| formula | symmetry | system | theory | z − z(unrelaxed step edge) [angstrom] | lateral distance from the unrelaxed step edge (positive towards the lower terrace) [angstrom] | minimum Ag-Cu distance [angstrom] |
|---|---|---|---|---|---|---|
| copper (Cu) | No. 225 | solute element Ag at the (111)-oriented free surface, unreconstructed, with the A step (close-packed, with a square microfacet), on the vicinal (557) surface with terraces 12.4 Å wide, one Ag per 7.6 Å of step, with Ag attached to the step as an adatom | DFT (PBEsol) | 0.05 | 2.20 | 2.57 |